VBO4 (I-4); r²SCAN; computed band gap Eg 3.30 eV
LiYS2 (I41/amd); r2SCANh; computed direct gap Eg^dir 3.01 eV; calculated density 3.23 g/cm^3; signed distance to the hull of all other phases (positive above) 6 meV atom⁻¹
Ge1 Ni2 P1 Sr2 (Pnma); r2SCAN+rVV10; calculated density 5.19 g/cm^3; crystal binding energy relative to isolated atoms 4.14 eV per atom; total density of states (TDOS) at EF 0.597 per eV per atom
Cl7 H9 P2 (P1); r2SCAN+D4; cell volume per atom 18.6 A^3/atom
Cl6 Cs1 Mo1 (R-3m); r²SCAN; E_f -1.40 eV per atom
Cl2 V1 (Fd-3m); r2SCAN+U; current spin polarization along the optimal direction 0.0 %; largest altermagnetic splitting between spin-up and spin-down bands 0.00 eV; average AM spin splitting 0.000 eV; energy gain of the most stable altermagnetic configuration over the lowest non-altermagnetic one -0.6 meV per magnetic atom
RbMn2AlO6 (P-31m); r2SCAN+rVV10; cell volume per atom 14.0 A^3/atom
Br3 Mg1 Tl1 (Pnma); HSE06; computed direct gap Eg^dir 4.07 eV